Simulation summary

| Crystal | Symmetry | Case | Method | Remark | Result | measured |
|---|---|---|---|---|---|---|
| Hf<sub>3</sub>CN<sub>2</sub> | Immm | constrained to the Nb<sub>3</sub>CN<sub>2</sub> lattice | PBE | - | density of states within about 0.2 eV of the Fermi energy 0.240 states/eV per atom; ħω_p (directional average) 7.555 eV; bulk resistivity × MFP, directional mean 8.835 10⁻¹⁶ Ω m² | - |
| Ag<sub>3</sub>Cu<sub>2</sub>NiSn<sub>2</sub> | R3m | - | LDA | - | density of states within about 0.2 eV of the Fermi energy 0.358 states/eV per atom | - |
| nickel (Ni) | - | - | PBEsol | - | density of states within about 0.2 eV of the Fermi energy 1.627 states/eV per atom; mean Fermi speed 2.924 10⁵ m/s; spin polarization P close to the Fermi level -79.27 %; G<sub>Hill</sub> 111.4 GPa; VRH Young's modulus 288.4 GPa; elastic modulus C<sub>11</sub> 324.8 GPa | shear modulus 76 GPa (electroformed), Young's modulus 210 GPa (approximate), C11 245 GPa (single crystal, 300 K) |
| Nb<sub>4</sub>Se<sub>3</sub> | R-3m | - | r2SCAN | - | density of states within about 0.2 eV of the Fermi energy 0.725 states/eV per atom | - |
| TiMo<sub>3</sub>N<sub>2</sub> | Imm2 | - | PBEsol | - | density of states within about 0.2 eV of the Fermi energy 0.399 states/eV per atom | - |
| LiPd3 | Pm-3m | - | PBEsol | - | density of states within about 0.2 eV of the Fermi energy 0.906 states/eV per atom; mean Fermi speed 3.251 10⁵ m/s; ħω_p (directional average) 5.546 eV; bulk resistivity × MFP, directional mean 7.412 10⁻¹⁶ Ω m² | - |
| cubic BaNbO<sub>3</sub> | - | - | PBE | doubtful | density of states within about 0.2 eV of the Fermi energy 0.246 states/eV per atom | - |
| ScAuSi | P-6m2 | -0.5% (0001) biaxial strain | PBEsol | doubtful: the average over energy may be far from the value at the Fermi level itself, and can even change the other way | density of states within about 0.2 eV of the Fermi energy 0.377 states/eV per atom | - |
| Sr2AlBiO6 | P4/mmm | - | r2SCAN | doubtful | density of states within about 0.2 eV of the Fermi energy 0.040 states/eV per atom | - |
| GaBAsSb | R3m | constrained to the InBAsSb lattice | r²SCAN+rVV10 | - | density of states within about 0.2 eV of the Fermi energy 0.351 states/eV per atom; mean Fermi speed 6.989 10⁵ m/s | - |
| gold (Au) | - | +4.5% (001) biaxial strain | r2SCAN | - | density of states within about 0.2 eV of the Fermi energy 0.274 states/eV per atom; mean Fermi speed 14.37 10⁵ m/s | - |
| Cd<sub>2</sub>PtZn | P4/mmm | -2.4% (001) biaxial strain | PBE | - | density of states within about 0.2 eV of the Fermi energy 0.343 states/eV per atom; mean Fermi speed 9.689 10⁵ m/s | - |